Simulation summary

Q: What does HSE06 give for hexagonal HgSnSr (space group No. 186)?
A: The calculated band gap is 0.00 eV.